Computed values

r²SCAN predicts that an O atom (bonded to 1 In and 2 Ga; 2.76 Å from the defect) (the lower in shift of 2 such) at an O vacancy holding one H (charge +1; as H on metal; the missing O was bonded to 2 In, 1 Ga and 1 Zn; nearest metals Ga at 1.7 Å, Zn at 2.0 Å, In at 2.6 Å, In at 2.9 Å and Ga at 3.2 Å) in amorphous InGaZnO4 of low density (5.53 g/cm³) (remark: not checked against measurements; a learned potential made the glass; without the cell's charged background, about 0.2 eV higher per unit of positive charge; with the core hole its sign may differ) has an initial-state O 1s binding energy relative to the average for oxygen in the defect-free film of 0.76 eV and an O 1s BE shift (initial state only, same atom, defective minus pristine) of -0.09 eV.